formula, case, theory, remark, calculated mean energy of the Bi p in-gap level relative to the valence band maximum [eV], calculated Bi p in-gap band minimum above the valence-band edge [eV], calculated top of the bismuth p in-gap level with respect to the valence-band top [eV], occupancy of the Bi p level in the band gap [%], Bi-projected weight of the Bi p-derived gap state [%]
GaN (P63mc) with Bi on 1.39% of the N sites (6.1×10²⁰ cm⁻³), "periodic array of neutral dopants, at the undoped r2SCAN lattice, no spin-orbit coupling", TASK on r²SCAN geometries, not checked against measurements, 1.00, 0.90, 1.11, 100, 34